Simulation summary

Formula; Space group; System; Theory; Net spin on the atom (in its Voronoi cell) [electrons]
monoclinic ZrO2; P21/c; C on O's site next to Y on Zr's site, charge +2, spin 1/2, on the O site with 3 Zr at a mean 2.09 Å, about C1 symmetry, nucleus: Y with 6 O at 2.15 to 2.30 Å and 1 C at 2.67 Å, part of the defect, 2.67 Å from the atom with the most spin; DD-PBE0 on HSE06 geometries; -0.001